First-principles data

We ran HSE06 on r²SCAN+rVV10 geometries on Zn/Mo co-doped zinc-blende GaN (25% Zn and 8.33% Mo, as fractions of cation sites) (stress-free, one quasi-random Ga32Zn12Mo4N48 cell) (remark: this method missed its lab check) and found that its calculated band-gap energy (counting any defect levels) is 1.34 eV.